WBaF6 in #149 / PET-MAD-S 1.6 (machine-learned potential) / elastic constant C11: 15.31 GPa / elastic constant C12: 19.79 GPa / elastic constant C13: 25.09 GPa / elastic constant C33: 51.57 GPa / elastic constant C44: 7.27 GPa
YZr3N4 in Pm-3m / OFR2 / energy of formation: -2.0 eV per atom
Ir3Zn in P4/mmm / MACE-MPA-0 (machine-learned potential) / volume: 14 Å³ per atom
MnFePt4Ni4 in P2/m / PBEsol+SOC (remark: not the ground state) / density of states within about 0.4 eV of the Fermi level: 1.306 states/eV per atom / largest spin moment on one atom: 3.262 μB / largest orbital moment on one atom, in size: 0.053 μB